r2SCAN with semicore states gives an O atom (bonded to 3 Ga at 1.85 to 2.02 Å) in amorphous InGaZnO₄ cooled from the melt at 270 K/ps (sample 4, generated by quenching, no defect introduced) (remark: such values missed their lab check; a learned potential made the glass) a quadrupole coupling C_Q of ¹⁷O of 4.52 MHz.